Calculated properties

crystal, space group, system, functional, Cr off-site displacement Δr [angstrom]
zinc-blende Ge0.5Si0.5, "F-43m, No. 216", "Cr_Ge center, ordered model, neutral, 2 unpaired electrons", r2SCAN, 0.00
alpha-Al2O3, R-3c, "Cr on Al's site, neutral, 3 unpaired electrons", r2SCAN, 0.03
wurtzite aluminum nitride, "P6_3mc, No. 186", "Cr_Al center, charge +1, 2 unpaired electrons", r2SCAN, 0.04
wurtzite GaN, P63mc, "Cr on Ga's site, charge +1, 2 unpaired electrons", r2SCAN, 0.02
β-silicon nitride, "P6_3/m, No. 176", "Cr_Si center, neutral, 2 unpaired electrons", r2SCAN, 0.07